{"compound": "delafossite copper aluminum oxide", "space_group": "#166", "system": "under uniaxial strain of +1% in the [0001] direction", "method": "CAM-B3LYP", "computed VBM–CBM gap [eV]": 6.80}
{"compound": "GaAl3P3N", "space_group": "Amm2", "method": "r²SCAN", "formation energy from the elements [eV per atom]": -0.61}
{"compound": "NbRh₂Pd", "space_group": "#123", "method": "GGA-PBEsol", "average volume per atom [A^3/atom]": 14.5}
{"compound": "Sc₂SbAsO₆", "space_group": "#160", "system": "biaxially strained by -1.6% in the (10-10) plane", "method": "r2SCAN-L", "computed VBM–CBM gap [eV]": 3.67}
{"compound": "AgCuGa₂Se₄", "space_group": "#121", "method": "AM05+U", "average volume per atom [A^3/atom]": 23.1}
{"compound": "SrNiGe₂", "space_group": "#166", "method": "MACE-MPA-0 (machine-learned potential)", "average volume per atom [A^3/atom]": 20.7}
{"compound": "GaSi3C3N", "space_group": "Pm", "method": "LDA", "remark": "doubtful: it includes the strain energy of another functional's geometry", "formation energy from the elements [eV per atom]": -0.39}
{"compound": "BaMg₂Zn₂", "space_group": "#139", "method": "PET-MAD-S 1.6 (machine-learned potential)", "formation energy from the elements [eV per atom]": -0.18}